formula, symmetry, case, theory, remark, result
CuBaSeF, P4/nmm, "(100) surface, CuBaSeF termination above CuBaSeF, from the bulk band edges", r2SCAN meta-GGA, -, electron affinity 1.46 eV
naumannite (Ag2Se), -, "(101) surface, 2 Ag termination above Ag", r2SCAN meta-GGA, -, tensile surface stress averaged over directions 0.3 N/m
wurtzite BeTe, -, "Te self-interstitial, at the defect's most favorable μ limit", r2SCAN with HSE06 band edges, -, formation energy with Fermi level in mid gap 4.24 eV
monoclinic Ga2S3, -, Ga self-interstitial, r2SCAN with HSE06 band edges, further charges may be stable, unpaired electrons (charge +3) 0.00; unpaired electrons (charge +1) 0.00; unpaired electrons (charge 0) 1; unpaired electrons (charge -1) 0.00; unpaired electrons (charge -3) 0.00
double perovskite MnCoY2O6, -, "(10-1) surface, O termination above O and O, from the bulk band edges", HSE06 hybrid DFT, -, ionization energy 6.15 eV
AgInxGa1−xTe2 (x = 0.75), I-42d, configurationally random alloy, r2SCAN+rVV10, -, mixing energy 2.3 meV/atom; interaction parameter 0.048 eV per shared site; density 5.94 g/cm³; volume above Vegard's law 0.0 %
AuCa2Sb, Fm-3m, Sb-site Se, DD-RSH-CAM, -, transition level above valence band (+1/0) 0.18 eV; transition level below conduction band (+1/0) 0.00 eV
monoclinic W2GdKO8, -, "(11-2) surface, 2 O termination above O, from the bulk band edges", r2SCAN meta-GGA, -, ionization energy 7.45 eV
AlCuCOCl4, P-1, "(010) surface, a half layer of Cl termination above O, from the bulk band edges", r2SCAN+rVV10, -, ionization energy 7.12 eV
alpha-SrSiO3, C2/c, "O-site N, 8f (0.11, 0.31, 0.75)", r2SCAN with HSE06 band edges, further charges may be stable, emission width at 300 K (electron capture at charge 0) 0.78 eV
gamma-Au5Zn8, I-43m, "(100) surface, ending in half a plane of Au2Zn4 over Au and, on the other side, ending in half a plane of Au2Zn4 over Au2Zn4", r2SCAN meta-GGA, -, mean surface energy 0.93 J/m²; mean tensile surface stress averaged over directions 1.5 N/m
beta-CoSO4, -, "(011) surface, O termination above a half layer of Co and O, from the bulk band edges", r2SCAN+U, -, electron affinity 4.57 eV
CoSbS, Pbca, "Br on S's site, in the growth that favours it most", r2SCAN with HSE06 band edges, further charges may be stable, formation energy with Fermi level in mid gap 1.79 eV
Ti4BaO9, Pmmn, "Ti-site Nb, Wyckoff 4e, x = 0.25, y = 0.54, z = 0.69", DD-RSH-CAM, -, zero phonon line (hole capture at charge 0) 4.21 eV; relaxation energy (hole capture at charge 0) 1.11 eV; mean phonon energy (hole capture at charge 0) 95 meV; lower bound on the Huang Rhys factor (hole capture at charge 0) 11.7; classical barrier to nonradiative capture (hole capture at charge 0) 2.17 eV; emission peak if radiative (hole capture at charge 0) 3.10 eV
Zn3Rb2S4, Ibam, "(001) surface, a half layer of Rb termination above 2 S, from the bulk band edges", r2SCAN meta-GGA, -, electron affinity -0.51 eV
ordered Mg0.75Zn0.25Se, P-43m, Mg-site Fe, r2SCAN+rVV10 with HSE06 band edges, -, zero phonon line (electron capture at charge +1) 2.01 eV; relaxation energy (electron capture at charge +1) 0.30 eV; mean phonon energy (electron capture at charge +1) 30 meV; lower bound on the Huang Rhys factor (electron capture at charge +1) 10.0; classical barrier to nonradiative capture (electron capture at charge +1) 2.45 eV; emission peak if radiative (electron capture at charge +1) 1.71 eV